Simulation summary

| Crystal | System | Functional | Remark | Result |
|---|---|---|---|---|
| reaction Ni(tmeda)Cl2(g) + 5/2 AlH(CH3)2(g) → NiAl(s) + 5/6 Al(CH3)3(g) + 2/3 AlCl3(g) + tmeda(g) + 5/2 CH4(g) | tmeda: tetramethylethylenediamine | optB88-vdW//rev-vdW-DF2 | this method missed its lab check, putting depositions too far uphill | electronic reaction energy -5.18 eV; reaction free energy with each gas at 1 bar (200 °C) -5.67 eV; reaction free energy with each gas at 1 bar (300 °C) -5.81 eV; reaction free energy with each gas at 1 bar (400 °C) -5.93 eV |
| w-AlN | gadolinium incorporated on the aluminum sublattice, direction-averaged value for charge-neutral defects | r2SCAN + T-matrix and Boltzmann transport | this method missed its lab check | lattice thermal conductivity at 300 K (1e17 defects/cm³) 340 W/(m K); lattice thermal conductivity at 300 K (1e18 defects/cm³) 317 W/(m K); lattice thermal conductivity at 300 K (1e19 defects/cm³) 245 W/(m K); lattice thermal conductivity at 300 K (1e20 defects/cm³) 113 W/(m K); lattice thermal conductivity at 300 K (1e21 defects/cm³) 29.7 W/(m K) |
| Al(CH₂CHCH₂)(CH₃) adsorbed on IrAl(110) exposing both Al and Ir atoms | - | rev-vdW-DF2 | - | shortest bond from adsorbate Al to surface Ir 2.53 Å; shortest bond from adsorbate Al to surface Al 2.60 Å; shortest bond from adsorbate C to surface Ir 2.20 Å; shortest bond from adsorbate C to surface Al 2.33 Å; longest C-C bond length within the adsorbate 1.51 Å; longest Al-C bond length within the adsorbate 2.19 Å |
| baddeleyite (ZrO₂) | fluorine incorporated on the oxygen sublattice paired with an interstitial hydrogen atom, charge +1, spin 1/2, on the O site with 3 Zr at a mean 2.09 Å, about C1 symmetry, nucleus: Zr with 7 O at 2.08 to 2.25 Å, 3.25 Å from the atom with the most spin | DD-PBE0 on HSE06 geometries | not checked against measurements; this charge is never the stable one | quadrupole coupling eQVzz/h of ⁹¹Zr -14.9 MHz |
| amorphous InGaZnO₄ | 13 O atoms (those within 4 Å of the defect) at an O vacancy (charge 0; the missing O was bonded to 2 In and 1 Ga; nearest metals In at 1.9 Å, In at 1.9 Å, Ga at 3.0 Å, In at 3.1 Å and Ga at 3.5 Å) | DFT (r2SCAN) | not checked against measurements; a learned potential made the glass | mean initial-state O 1s binding-energy shift (relative to the same atoms without the defect) 0.01 eV |
| CH₃N(CH)CH₂ adsorbed on RhAl(110) exposing both Al and Rh atoms | - | rev-vdW-DF2 | - | net Bader charge on the adsorbate -0.14 e; work function change on adsorption (one adsorbate per 1.01 nm²) -1.15 eV; highest harmonic wavenumber of the adsorbate 3046 cm-1 |
| bare InP(110) following hydrogen adsorption, 5.4 × 10¹⁴ cm⁻² H added | removal of one surface atom as PH3(g), surface unit cell of 1.47 nm² | RPBE//r2SCAN+rVV10 | not checked against measurements; an upper bound | removal energy (at the easiest site found, with any ligands taken from the surface) 0.48 eV |
| substrate-free HfO₂ film 8 cation layers thick, cut parallel to the (011) plane of the monoclinic P21/c crystal | 2 O per face in a 37 Å² surface unit cell, each replaced with 2 F | one-shot HSE06 on r2SCAN+rVV10 orbitals and geometries | not checked against measurements; the k-mesh can miss a band edge | electron affinity (from the bulk band edge, mean of both faces) 4.74 eV |